DFT results

Compound & System & Theory & Remark & ΔE for anion relaxation from the neutral equilibrium structure [eV] \\
\hline
gaseous WSF & name: fluorosulfidotungsten & ωB97M-V//ωB97X-D3(BJ) & a ground state's spin is unsure & -0.10 \\